| crystal | space group | case | functional | remark | isotropic part of the ¹¹⁵In hyperfine interaction [MHz] | ¹¹⁵In dipolar hyperfine coupling T (A∥ = A_iso + 2T) [MHz] |
|---|---|---|---|---|---|---|
| indium gallium zinc oxide | P2/m, no. 10 | substitutional Mn impurity at the Ga site (Mn_Ga), Ga and Zn ordered in rows, charge +1, spin 3/2, about Cs symmetry, nucleus: In with 6 O at 2.15 to 2.33 Å, 3.65 Å from the atom with the most spin | r²SCAN on HSE06 geometries | the isotropic part lacks core polarization | 9.50 | 1.05 |
| cubic diindium trioxide | - | C-vacancy pair (C_O–Va_O), charge +1, spin 1/2, about C1 symmetry, nucleus: In with 1 C at 2.11 Å and 4 O at 2.11 to 2.26 Å, 2.11 Å from the atom with the most spin | hybrid DFT (HSE06) | this charge is never the stable one; the isotropic part lacks core polarization | -323 | 4.73 |